First-principles data

formula; case; method; remark; isotropic component of the boron-11 hyperfine interaction [MHz]; A_dip(¹¹B) (A∥ = A_iso + 2A_dip) [MHz]; ¹¹B quadrupolar coupling constant CQ [MHz]; N↑ − N↓ in the atom's Voronoi cell [electrons]
cubic boron nitride; magnesium–carbon defect pair (Mg_B–C_B), charge -1, spin 1/2, about C1 symmetry, nucleus: B with 4 N at 1.50 to 1.58 Å, 2.36 Å from the atom with the most spin; DD-PBE0 on HSE06 geometries; this charge is never the stable one; 26.5; 2.07; -0.42; 0.022